AlB5N6 (space group P-6m2) by PBE+D3(BJ) -> average volume per atom 10 Å3/atom
GeSiO4 (space group P6_3mc) by rigid-ion Morse (force field) -> average volume per atom 19 Å3/atom